Formula  Symmetry  System  Functional  Remark  Result
freestanding (111)-oriented ZrO2 thin film 10 cation layers thick, cut from the ferroelectric orthorhombic Pca2_1 phase  -  polar axis c, with 4 H2O taken up on each face and 1 × (H⁺ taken off on the positive face and H⁺ added on the negative face) per 46 Å² cell  r²SCAN+rVV10  not checked against measurements; some molecules are loosely bound and turn easily; sensitive to the arrangement of H  vacuum level on the side the polarization points toward minus that on the opposite side 1.04 eV; ionization energy shift with respect to the bare film (referenced to the bulk band edge, average of both faces) -1.58 eV
a single Cl adatom on Ag(111)  -  -  RPBE  the same calculation in r2SCAN+rVV10 missed its lab check on barriers  ΔE_hop, easy direction 0.053 eV
polar orthorhombic (Pca21) Hf0.5Zr0.5O2  -  (111) film at -2% biaxial strain, one quasi-random Hf16Zr16O64 cell, single domain, axis 1 the long one and 3 along the polarization as counted from fluorite  r2SCAN  not checked against measurements  piezoelectric modulus d33,f of a laterally clamped film along the surface normal -3.34 pm/V
single Rh adatom on Rh(111) with I preadsorbed at 4.0 × 10¹⁴ atoms/cm²  -  1.01 nm² cell  optB88-vdW//rev-vdW-DF2  the same calculation in rev-vdW-DF2 missed its lab check on clean surfaces  formation energy relative to Rh(s) 1.12 eV; adsorption energy penalty vs. the clean surface (positive = weaker binding) -0.35 eV
diamond cubic Si  Fd-3m  Cu on Si's site  DD-RSH-CAM  -  closest copper–silicon distance, charge state +1 2.32 angstrom; off-center displacement of Cu (charge state +1) 0.16 angstrom; closest copper–silicon distance, charge state 0 2.30 angstrom; off-center displacement of Cu (charge state 0) 0.10 angstrom; closest copper–silicon distance, charge state -1 2.26 angstrom; off-center displacement of Cu (charge state -1) 0.06 angstrom
gaseous Sb(OMe)2  -  name: dimethoxoantimony  ωB97M-V without VV10//ωB97X-D3(BJ)  not checked against measurements  electronic contribution to the mean static polarizability 11.2 Å³
polar orthorhombic (Pca21) HfO2 with Sr on 3.12% of the cation sites and compensating vacancies on 1.56% of the O sites  -  (111) film at -1% biaxial strain, one quasi-random Hf31SrO63 cell, lowest unconstrained path found for polarization reversal in 32 formula units  HSE06 on r²SCAN+rVV10 geometries  -  calculated band gap (at the transition state) 5.42 eV
gas-phase abstraction Ru(cymene)(chd) + OH → Ru(cyclo[C(C(CH3)2)CHCHC(CH3)CHCH])(chd) + H2O  -  chd: 1,3-cyclohexadiene, cymene: p-cymene  ωB97X-D3(BJ)  -  molar reaction entropy ΔrS at T = 298 K and p = 1 bar 23.9 J/(mol K); reaction zero-point energy change ΔE_ZPE -3.8 kJ mol⁻¹
β-SiC  -  Ni replacing Si (Ni(Si)), in its lowest form at each charge  HSE06  not checked against measurements  ΔE^f (q = 0, hydrostatic, ΔV/V0 = -1.5%) 39 meV; ΔE^f (q = 0, hydrostatic, ΔV/V0 = +1.5%) -40 meV; change in defect formation energy at -2% biaxial strain in the (001) plane, most favorable orientation, charge state 0 -46 meV; change in defect formation energy at +2% biaxial strain in the (001) plane, most favorable orientation, charge state 0 -222 meV; strain-induced shift in formation energy for the lowest-energy defect orientation, uniaxial stress along [110], +1% strain, q = 0 -50 meV
gas-phase bond fission of PO2Br yielding PO2 + Br  -  -  CCSD(T)//ωB97X-D3(BJ)  not checked against measurements  BDE at 0 K 2.78 eV
InGaZnO4  P2/m  F replacing O (F(O)), Ga and Zn ordered in rows, charge +1, Cs symmetry, atom: the defect's F, with 1 Zn and 3 In as neighbours  r2SCAN  -  on-site IFC along the stiffest principal axis (rest of the lattice fixed) 8.33 eV/Å²; self-force constant along the middle principal axis with the rest of the lattice frozen 5.00 eV/Å²; minimum principal value of the onsite force-constant tensor Φii (all other atoms clamped) 4.26 eV/Å²
Ti in place of one Si atom 0.5 Å below the Si/Ti-terminated C54-TiSi2(131) surface  -  axes a < b < c  BEEF-vdW on rescaled rev-vdW-DF2 geometries  the same calculation in rev-vdW-DF2 missed its lab check on pure metals  ΔE_sub (Ti from Ti(s), Si to Si(s)) -0.10 eV; E_seg (vs. equivalent site 4.6 Å deep, negative when this site is preferred) -0.95 eV
clean NiSi(010) (Pnma setting, b the shortest axis)  -  N atom (bonded to H and 2 C, and to Si of the surface) of intact adsorbed HNEtMe, coverage 0.89 per nm²  r²SCAN ΔSCF on r²SCAN+rVV10 geometries  not checked against measurements; the thin slab distorts; the surface is metastable, as it has a lower form  core-level N 1s binding-energy shift (relative to N bonded to H and 2 C in gaseous HNEtMe, after adding the adsorbate-free surface's work function) 0.99 eV; initial-state part of the N 1s shift (relative to N bonded to H and 2 C in gaseous HNEtMe, after adding the adsorbate-free surface's work function) 3.84 eV; final-state (screening) part of the N 1s shift (relative to N bonded to H and 2 C in gaseous HNEtMe, after adding the adsorbate-free surface's work function) -2.85 eV
pseudomorphic Pt on Rh(111)  -  -  PBEsol  the same calculation in r2SCAN+rVV10 missed its lab check on wetting  formation energy per atom of monolayer 1 relative to the unstrained bulk metal (negative = wetting) -0.38 eV; energy change per atom on transferring metal from its unstrained bulk to monolayer 2 0.06 eV; energy change per atom on transferring metal from its unstrained bulk to monolayer 3 0.07 eV; Δγ for the first monolayer, bulk-metal reference -0.97 J/m²; energy per film atom to move the first monolayer from on top of the substrate to just below its top layer 0.46 eV
amorphous In-Ga-Zn oxide (In:Ga:Zn = 1:4:1)  -  O atom (bonded to 1 In and 2 Ga; 3.04 Å from the defect) at an O vacancy (charge +2; the missing O was bonded to 1 In and 2 Ga; nearest metals Ga at 2.6 Å, In at 2.7 Å, Ga at 3.1 Å, Ga at 3.3 Å and Zn at 3.4 Å)  r2SCAN  such values missed their lab check; a learned potential made the glass; includes a lasting rearrangement of the glass  C_Q(¹⁷O) 3.40 MHz; asymmetry parameter η of the electric field gradient tensor 0.88
splitting of SiHOC(CH3)(CHC(CH3)(O))* on Ru(10-11) into co-product adsorbates acetylacetonate (acac*) and SiH*  -  acac: acetylacetonate  non-spin-polarized r²SCAN+rVV10//rev-vdW-DF2  the same calculation in rev-vdW-DF2 missed its lab check; these minima needn't be the lowest  forward activation energy from the local minimum immediately preceding the transition state 0.079 eV; Ea,rev from the local minimum directly following the TS 0.261 eV